{"formula": "clean RuAl(110) slab", "case": "N atom (in C8H24N4Ta; bonded to 2 C and Ta; N-C 1.45 Å, N-Ta 2.04 Å) of reacted Ta(NMe2)5 (split into C8H24N4Ta (on Al and Ru), C2H5N (on Al and Ru) and H (on Ru)), surface concentration Γ = 1.00 nm⁻²", "xc": "r2SCAN ΔSCF on r2SCAN+rVV10 geometries", "remark": "not checked against measurements; other products may be lower; the hole is probably overscreened in this small cell; a charge-transfer final state, so the main line may lie higher", "core-level N 1s binding-energy shift (relative to N bonded to 2 C and Ta in gaseous Ta(NMe2)5, the mean over its unlike such atoms, after adding the adsorbate-free surface's work function) [eV]": 0.18, "final-state (screening) part of the N 1s shift (relative to N bonded to 2 C and Ta in gaseous Ta(NMe2)5, the mean over its unlike such atoms, after adding the adsorbate-free surface's work function) [eV]": -1.60}
{"formula": "bare Ir(111) surface", "case": "N atom (in C4H10NSi; bonded to 2 C and Si) of reacted SiH3(NEt2) (split into C4H10NSi (on Ir) and 3 × H (on Ir)), surface concentration Γ = 0.98 nm⁻²", "xc": "r2SCAN ΔSCF on r2SCAN+rVV10 geometries", "remark": "not checked against measurements; other products may be lower", "core-level N 1s binding-energy shift (relative to N bonded to 2 C and Si in gaseous SiH3(NEt2), after adding the adsorbate-free surface's work function) [eV]": -0.24, "initial-state part of the N 1s shift (relative to N bonded to 2 C and Si in gaseous SiH3(NEt2), after adding the adsorbate-free surface's work function) [eV]": 1.89, "final-state (screening) part of the N 1s shift (relative to N bonded to 2 C and Si in gaseous SiH3(NEt2), after adding the adsorbate-free surface's work function) [eV]": -2.13}
{"formula": "a-SiO2 with OH coverage of 4.1 nm⁻²", "case": "N atom (in C6H6N; bonded to H and C, and to Si of the surface) of the adsorbed product of the step OH* + aniline → NHPh* + H2O, surface concentration Γ = 0.69 nm⁻²", "xc": "PBEsol ΔSCF on r2SCAN+rVV10 geometries", "remark": "not checked against measurements; one small patch, and a learned potential made the glass; the surface is metastable, as it has a lower form; the product may have lower forms", "core-level N 1s binding-energy shift (relative to N bonded to 2 H and C in gaseous aniline) [eV]": -0.69}
{"formula": "amorphous InGaZnO4 with 6.9 OH per nm²", "case": "N atom (bonded to 2 C and Sn) of intact adsorbed Sn(NMe2)4, coverage 0.86 per nm²", "xc": "r2SCAN ΔSCF on r2SCAN+rVV10 geometries", "remark": "not checked against measurements; one small patch, and a learned potential made the glass; the surface is metastable, as it has a lower form; at best metastable, as a reacted form is lower", "core-level N 1s binding-energy shift (relative to N bonded to 2 C and Sn in gaseous Sn(NMe2)4) [eV]": -0.33, "initial-state part of the N 1s shift (relative to N bonded to 2 C and Sn in gaseous Sn(NMe2)4) [eV]": 0.50, "final-state (screening) part of the N 1s shift (relative to N bonded to 2 C and Sn in gaseous Sn(NMe2)4) [eV]": -0.83}
{"formula": "amorphous HfO2 film with TiN(001) top and bottom electrodes and 5.2 × 10¹⁴ cm⁻² of extra oxygen", "case": "N atom (bonded to 1 Si at 1.74 Å and 3 Ti at 2.03 to 2.11 Å; bonded to the added Si; in the electrode's outer plane) at Si on Ti's site (0.9 Å outside the electrode's outer plane) in a stack", "xc": "PBEsol ΔSCF on r2SCAN geometries", "remark": "atoms' shifts narrowly missed their lab check; one small model of the interface; the stack has a lower, rebuilt form; includes a wider rearrangement of the stack; atoms move off their sites", "core-level N 1s binding-energy shift (relative to the same atom without the defect) [eV]": -0.20, "initial-state part of the N 1s shift (relative to the same atom without the defect) [eV]": -0.53, "final-state (screening) part of the N 1s shift (relative to the same atom without the defect) [eV]": 0.33}
{"formula": "amorphous Si3N4 with 4.3 NH2 and 4.3 NH per nm²", "case": "N atom (bonded to 2 H and N; donating an H bond to N) of intact adsorbed N2H4, coverage 0.86 per nm²", "xc": "HSE06 ΔSCF on r2SCAN+rVV10 geometries", "remark": "not checked against measurements; one small patch, and a learned potential made the glass; the surface is metastable, as it has a lower form", "core-level N 1s binding-energy shift (relative to N bonded to 2 H and N in gaseous N2H4) [eV]": -1.44}
{"formula": "bare Pnma-NiSi(010) (shortest cell edge along b)", "case": "N atom (bonded to 2 H and N) of intact adsorbed N2H4, surface concentration Γ = 0.89 nm⁻²", "xc": "PBEsol ΔSCF on r2SCAN+rVV10 geometries", "remark": "not checked against measurements; the thin slab distorts; the surface is metastable, as it has a lower form; at best metastable, as a reacted form is lower", "core-level N 1s binding-energy shift (relative to N bonded to 2 H and N in gaseous N2H4, after adding the adsorbate-free surface's work function) [eV]": -1.29}
{"formula": "hydroxylated MgO(111) surface with 13.1 bridging OH groups per nm²", "case": "N atom (in C6H18HfN3; bonded to 2 C and Hf; accepting an H bond from O; one of 3 alike) of the adsorbed product of the step O-H* + Hf(NMe2)4 → O-Hf(NMe2)3* + HNMe2, surface concentration Γ = 1.09 nm⁻²", "xc": "r2SCAN ΔSCF on r2SCAN+rVV10 geometries", "remark": "not checked against measurements; the product may have lower forms", "core-level N 1s binding-energy shift (relative to N bonded to 2 C and Hf in gaseous Hf(NMe2)4) [eV]": -2.66, "initial-state part of the N 1s shift (relative to N bonded to 2 C and Hf in gaseous Hf(NMe2)4) [eV]": -1.94, "final-state (screening) part of the N 1s shift (relative to N bonded to 2 C and Hf in gaseous Hf(NMe2)4) [eV]": -0.72}
{"formula": "TiN(111) with NH adsorbed at 100% of the lattice positions that the next N atoms would occupy", "case": "N atom (in C6H18HfN3; bonded to 2 C and Hf; accepting an H bond from N; one of 3 alike) of the adsorbed product of the step N-H* + Hf(NMe2)4 → N-Hf(NMe2)3* + HNMe2, surface concentration Γ = 1.08 nm⁻²", "xc": "r2SCAN ΔSCF on r2SCAN+rVV10 geometries", "remark": "not checked against measurements; an idealized termination; the product may have lower forms; the hole is probably overscreened in this small cell", "core-level N 1s binding-energy shift (relative to N bonded to 2 C and Hf in gaseous Hf(NMe2)4, after adding the adsorbate-free surface's work function) [eV]": -2.53, "final-state (screening) part of the N 1s shift (relative to N bonded to 2 C and Hf in gaseous Hf(NMe2)4, after adding the adsorbate-free surface's work function) [eV]": -1.43}
{"formula": "AlN(0001) surface with three F atoms per four surface Al atoms", "case": "surface N atom (bonded to 4 Al; 2.2 Å below the surface's top heavy atom; one of 7 alike)", "xc": "PBEsol ΔSCF on r2SCAN+rVV10 geometries", "remark": "its lab check passed, but had no case like this; the slab has an unscreened polarization field; the slab's own field lowers the top's lines by roughly 0.55 eV against the substrate's", "core-level N 1s binding-energy shift (relative to the substrate's own line) [eV]": 0.06}
{"formula": "HfZrO4", "sg": "Pc", "case": "C on O's site next to N on O's site, polar orthorhombic phase, Hf and Zr in alternate (001) planes, charge +1, on the O site with 2 Hf at 2.12 to 2.24 Å and 2 Zr at 2.15 to 2.26 Å and the O site with 2 Hf at 2.13 to 2.25 Å and 2 Zr at 2.13 to 2.26 Å, atom: N with 1 C at 1.32 Å, 2 Zr at 2.17 to 2.22 Å and 2 Hf at 2.39 to 2.71 Å, part of the defect", "xc": "PBEsol ΔSCF on r2SCAN geometries", "remark": "such values missed their lab check", "core-level N 1s binding-energy shift (relative to N on O's site at charge -1) [eV]": 2.71}
{"formula": "2H-tungsten diselenide", "case": "N on the Se site next to N on the Se site, 2H polytype, at the measured lattice, charge 0, atom: N with 3 W at 2.00 to 2.02 Å, part of the defect", "xc": "HSE06 ΔSCF on r2SCAN geometries", "remark": "such values missed their lab check", "core-level N 1s binding-energy shift (relative to N on Se's site at charge -1) [eV]": 0.68}
{"formula": "monoclinic zirconia", "case": "N on the O site next to an O vacancy, charge +1, on the O site with 3 Zr at 2.05 to 2.16 Å and the O site with 4 Zr at 2.15 to 2.27 Å, atom: N with 4 Zr at 2.08 to 2.30 Å and 1 O at 2.67 Å, part of the defect", "xc": "r2SCAN ΔSCF", "remark": "such values missed their lab check", "core-level N 1s binding-energy shift (relative to N on O's site at charge -1) [eV]": 0.81, "initial-state part of the N 1s shift (relative to N on O's site at charge -1) [eV]": 0.85, "final-state (screening) part of the N 1s shift (relative to N on O's site at charge -1) [eV]": -0.04}
{"formula": "monoclinic gallium oxide", "case": "C on the O site next to N on the O site, charge +1, on the O site with 3 Ga at 1.84 to 1.94 Å, atom: N with 1 C at 1.30 Å and 2 Ga at 1.93 to 2.08 Å, part of the defect", "xc": "HSE06 ΔSCF on r2SCAN geometries", "remark": "such values missed their lab check", "core-level N 1s binding-energy shift (relative to N on O's site at charge -1) [eV]": 2.84}
{"formula": "GaN/SiO2 heterostructure formed on the polar surfaces of GaN", "case": "N atom (bonded to 4 Ga at 1.92 to 1.98 Å; 0.7 Å into the GaN from the interface at the N face (000-1) of GaN) in a stack", "xc": "r2SCAN ΔSCF on HSE06 geometries", "remark": "atoms' shifts narrowly missed their lab check; one small model of the interface", "core-level N 1s binding-energy shift (relative to the mean line inside the GaN) [eV]": -0.03}
{"formula": "bare Cu(111) surface", "case": "N atom (bonded to 2 N, and to Cu of the surface) of intact adsorbed benzotriazole, surface concentration Γ = 1.14 nm⁻²", "xc": "r2SCAN ΔSCF on r2SCAN+rVV10 geometries", "remark": "not checked against measurements", "core-level N 1s binding-energy shift (relative to N bonded to 2 N in gaseous benzotriazole, after adding the adsorbate-free surface's work function) [eV]": -1.27, "initial-state part of the N 1s shift (relative to N bonded to 2 N in gaseous benzotriazole, after adding the adsorbate-free surface's work function) [eV]": 2.41, "final-state (screening) part of the N 1s shift (relative to N bonded to 2 N in gaseous benzotriazole, after adding the adsorbate-free surface's work function) [eV]": -3.68}